CaFe6Al6 (space group Immm) / r2SCAN / theoretical VBM–CBM gap: 0.00 eV
(0 0 1)-oriented Ta$_2$Mo surface (space group I4/mmm) / r²SCAN+rVV10 / γ$_{surf}$: 3.23 J m⁻²